Calculated properties

Formula & Space group & measured & Theory & Remark & Result \\
\hline
Fe1 Ge2 O9 Sr3 & P-3m1, No. 164 & - & r2SCAN+U & has imaginary modes; may be too low, without LO-TO splitting & upper limit of the phonon spectrum 776 1/cm \\
Al1 Au1 Se2 & P4$_{2}$/m, No. 84 & - & r2SCAN+rVV10 & - & upper limit of the phonon spectrum 429 1/cm; mean phonon frequency 169 1/cm; Θ$_{D}$ from the first moment of the phonon DOS 323 K; largest phonon band gap 43 1/cm; ZPVE 31.4 meV atom⁻¹; constant-volume specific heat (Cv, 298 K) 0.242 J g⁻¹ K⁻¹ \\
Ac1 O2 Se1 Y1 & P4mm, No. 99 & - & DFT-r2SCAN & - & upper limit of the phonon spectrum 608 1/cm; highest LO phonon frequency at Γ 515 1/cm; mean phonon frequency 235 1/cm; Θ$_{D}$ from the first moment of the phonon DOS 451 K; largest phonon band gap 21 1/cm; ZPVE 43.7 meV atom⁻¹ \\
Ba1 In1 O3 & Pm-3m, No. 221 & - & DFT-r2SCAN & has imaginary modes; may be too low, without LO-TO splitting & upper limit of the phonon spectrum 658 1/cm \\
Cu2 La2 O5 & C2/m, No. 12 & - & DFT-r2SCAN & - & upper limit of the phonon spectrum 664 1/cm; highest LO phonon frequency at Γ 664 1/cm; mean phonon frequency 279 1/cm; Θ$_{D}$ from the first moment of the phonon DOS 536 K; largest phonon band gap 24 1/cm; ZPVE 51.9 meV atom⁻¹ \\
rock-salt lead polonide & - & - & r2SCAN+rVV10 & - & upper limit of the phonon spectrum 99 1/cm; highest LO phonon frequency at Γ 93 1/cm; mean phonon frequency 57 1/cm; Θ$_{D}$ from the first moment of the phonon DOS 110 K; largest phonon band gap 0 1/cm; ZPVE 10.7 meV atom⁻¹ \\
gallium selenide (GaSe) & C2/m, No. 12 & GaSe (hexagonal, P63/mmc): Debye temperature 190 K (at 0 K) & r2SCAN+rVV10 & - & upper limit of the phonon spectrum 313 1/cm; mean phonon frequency 162 1/cm; Θ$_{D}$ from the first moment of the phonon DOS 311 K; largest phonon band gap 20 1/cm; ZPVE 30.2 meV atom⁻¹; constant-volume specific heat (Cv, 298 K) 0.316 J g⁻¹ K⁻¹ \\
NdCrGe3 & P63/mmc & - & DFT-r2SCAN & may be too low, without LO-TO splitting & upper limit of the phonon spectrum 290 1/cm \\
Ba2CoInO5 & P21 & - & r2SCAN+U & - & upper limit of the phonon spectrum 712 1/cm; highest LO phonon frequency at Γ 712 1/cm; mean phonon frequency 265 1/cm; Θ$_{D}$ from the first moment of the phonon DOS 508 K; largest phonon band gap 84 1/cm; ZPVE 49.3 meV atom⁻¹ \\
wurtzite-stannite Cu$_{2}$MnGeSe$_{4}$ & - & - & DFT-r2SCAN & may be too low, without LO-TO splitting & upper limit of the phonon spectrum 278 1/cm \\
layered LiCoO2 & R-3m & - & r2SCAN+U & - & upper limit of the phonon spectrum 712 1/cm; highest LO phonon frequency at Γ 712 1/cm; mean phonon frequency 434 1/cm; Θ$_{D}$ from the first moment of the phonon DOS 833 K; largest phonon band gap 0 1/cm; ZPVE 80.8 meV atom⁻¹ \\
Mg2 O8 Sn3 & P6$_{3}$mc, No. 186 & - & DFT-r2SCAN & - & upper limit of the phonon spectrum 683 1/cm; highest LO phonon frequency at Γ 683 1/cm; mean phonon frequency 379 1/cm; Θ$_{D}$ from the first moment of the phonon DOS 728 K; largest phonon band gap 17 1/cm; ZPVE 70.5 meV atom⁻¹ \\
FeSb2F8 & P-1 & - & r2SCAN+U+rVV10 & - & upper limit of the phonon spectrum 596 1/cm; highest LO phonon frequency at Γ 596 1/cm; mean phonon frequency 242 1/cm; Θ$_{D}$ from the first moment of the phonon DOS 464 K; largest phonon band gap 0 1/cm; ZPVE 45.0 meV atom⁻¹ \\
cadmium tetraphosphide (CdP$_{4}$) & P2$_{1}$/c, No. 14 & - & DFT-r2SCAN & - & upper limit of the phonon spectrum 486 1/cm; mean phonon frequency 253 1/cm; Θ$_{D}$ from the first moment of the phonon DOS 485 K; largest phonon band gap 77 1/cm; ZPVE 47.0 meV atom⁻¹; constant-volume specific heat (Cv, 298 K) 0.454 J g⁻¹ K⁻¹ \\
Mg2 Mn1 Te3 & Cc, No. 9 & - & r2SCAN+rVV10 & - & upper limit of the phonon spectrum 279 1/cm; highest LO phonon frequency at Γ 278 1/cm; mean phonon frequency 149 1/cm; Θ$_{D}$ from the first moment of the phonon DOS 286 K; largest phonon band gap 60 1/cm; ZPVE 27.7 meV atom⁻¹ \\
N2 Se2 Sr5 & C2/m, No. 12 & - & r2SCAN+rVV10 & - & upper limit of the phonon spectrum 431 1/cm; highest LO phonon frequency at Γ 424 1/cm; mean phonon frequency 165 1/cm; Θ$_{D}$ from the first moment of the phonon DOS 316 K; largest phonon band gap 32 1/cm; ZPVE 30.6 meV atom⁻¹ \\
Ca1 La2 O6 Zr1 & R3, No. 146 & - & DFT-r2SCAN & - & upper limit of the phonon spectrum 658 1/cm; highest LO phonon frequency at Γ 654 1/cm; mean phonon frequency 295 1/cm; Θ$_{D}$ from the first moment of the phonon DOS 566 K; largest phonon band gap 38 1/cm; ZPVE 54.8 meV atom⁻¹ \\
Ba1 Cu2 S3 Se1 Sn1 & P1, No. 1 & - & r2SCAN+rVV10 & - & upper limit of the phonon spectrum 375 1/cm; highest LO phonon frequency at Γ 375 1/cm; mean phonon frequency 165 1/cm; Θ$_{D}$ from the first moment of the phonon DOS 317 K; largest phonon band gap 38 1/cm; ZPVE 30.7 meV atom⁻¹ \\
O6 Ta2 Ti1 & P4$_{2}$/mnm, No. 136 & - & r2SCAN+U & - & upper limit of the phonon spectrum 819 1/cm; mean phonon frequency 354 1/cm; Θ$_{D}$ from the first moment of the phonon DOS 679 K; largest phonon band gap 0 1/cm; ZPVE 65.8 meV atom⁻¹; constant-volume specific heat (Cv, 298 K) 0.341 J g⁻¹ K⁻¹ \\
As4 Hf2 Ni4 Zr1 & Pm, No. 6 & - & DFT-r2SCAN & may be too low, without LO-TO splitting & upper limit of the phonon spectrum 294 1/cm \\
O2 Rb1 Y1 & R-3m, No. 166 & - & DFT-r2SCAN & - & upper limit of the phonon spectrum 525 1/cm; highest LO phonon frequency at Γ 521 1/cm; mean phonon frequency 248 1/cm; Θ$_{D}$ from the first moment of the phonon DOS 475 K; largest phonon band gap 0 1/cm; ZPVE 46.0 meV atom⁻¹ \\
strontium nitride iodide (Sr$_{2}$NI) & R-3m, No. 166 & - & r2SCAN+rVV10 & - & upper limit of the phonon spectrum 422 1/cm; highest LO phonon frequency at Γ 422 1/cm; mean phonon frequency 158 1/cm; Θ$_{D}$ from the first moment of the phonon DOS 304 K; largest phonon band gap 36 1/cm; ZPVE 29.5 meV atom⁻¹ \\
pyrite FeS2 & Pa-3 & Debye temperature 630 K (representative value) & DFT-r2SCAN & - & upper limit of the phonon spectrum 461 1/cm; mean phonon frequency 327 1/cm; Θ$_{D}$ from the first moment of the phonon DOS 627 K; largest phonon band gap 0 1/cm; ZPVE 60.8 meV atom⁻¹; constant-volume specific heat (Cv, 298 K) 0.505 J g⁻¹ K⁻¹ \\
Cs2S2O3·H2O & C2/m & - & DFT-r2SCAN & - & upper limit of the phonon spectrum 3543 1/cm; highest LO phonon frequency at Γ 3535 1/cm; mean phonon frequency 594 1/cm; Θ$_{D}$ from the first moment of the phonon DOS 1139 K; largest phonon band gap 1797 1/cm; ZPVE 110.4 meV atom⁻¹ \\
Y10Mn13C18 & I-43m & - & DFT-r2SCAN & may be too low, without LO-TO splitting & upper limit of the phonon spectrum 1191 1/cm \\
SrB2O4 & P21/c & - & DFT-r2SCAN & - & upper limit of the phonon spectrum 1221 1/cm; highest LO phonon frequency at Γ 1221 1/cm; mean phonon frequency 584 1/cm; Θ$_{D}$ from the first moment of the phonon DOS 1121 K; largest phonon band gap 0 1/cm; ZPVE 108.6 meV atom⁻¹ \\
Ga4 Mn1 Se8 Zn1 & P-4, No. 81 & - & r2SCAN+rVV10 & - & upper limit of the phonon spectrum 273 1/cm; mean phonon frequency 161 1/cm; Θ$_{D}$ from the first moment of the phonon DOS 308 K; largest phonon band gap 6 1/cm; ZPVE 29.9 meV atom⁻¹; constant-volume specific heat (Cv, 298 K) 0.319 J g⁻¹ K⁻¹ \\
Ac2 Ni1 O4 & I4/mmm, No. 139 & - & r2SCAN+U & - & upper limit of the phonon spectrum 683 1/cm; highest LO phonon frequency at Γ 649 1/cm; mean phonon frequency 256 1/cm; Θ$_{D}$ from the first moment of the phonon DOS 490 K; largest phonon band gap 0 1/cm; ZPVE 47.5 meV atom⁻¹ \\
O6 Pt1 Sc1 Ta1 & P4$_{2}$nm, No. 102 & - & DFT-r2SCAN & - & upper limit of the phonon spectrum 830 1/cm; mean phonon frequency 385 1/cm; Θ$_{D}$ from the first moment of the phonon DOS 739 K; largest phonon band gap 26 1/cm; ZPVE 71.7 meV atom⁻¹; constant-volume specific heat (Cv, 298 K) 0.320 J g⁻¹ K⁻¹ \\
Ge1 Mg2 Se4 & I-42m, No. 121 & - & r2SCAN+rVV10 & - & upper limit of the phonon spectrum 337 1/cm; highest LO phonon frequency at Γ 337 1/cm; mean phonon frequency 178 1/cm; Θ$_{D}$ from the first moment of the phonon DOS 342 K; largest phonon band gap 42 1/cm; ZPVE 33.2 meV atom⁻¹ \\
α-Y$_{2}$NCl$_{3}$ & - & - & DFT-r2SCAN & - & upper limit of the phonon spectrum 636 1/cm; mean phonon frequency 218 1/cm; Θ$_{D}$ from the first moment of the phonon DOS 419 K; largest phonon band gap 89 1/cm; ZPVE 40.6 meV atom⁻¹; constant-volume specific heat (Cv, 298 K) 0.447 J g⁻¹ K⁻¹ \\
α-ruthenium tetraphosphide & P2$_{1}$/c, No. 14 & - & DFT-r2SCAN & - & upper limit of the phonon spectrum 526 1/cm; mean phonon frequency 327 1/cm; Θ$_{D}$ from the first moment of the phonon DOS 627 K; largest phonon band gap 15 1/cm; ZPVE 60.7 meV atom⁻¹; constant-volume specific heat (Cv, 298 K) 0.446 J g⁻¹ K⁻¹ \\